First-principles data

LDA gives a sheet of Pt2Se3Te in P3m1 (3 layers) a calculated energy gap of 0.00 eV.
WC gives the point defect V_Cr (q = 0) in CrAuS2 in R-3m, rhombohedral (32-site supercell, all Δμ = 0 relative to the elemental phases) (remark: doubtful: it includes the strain energy of another functional's geometry) a formation energy of 3.46 eV.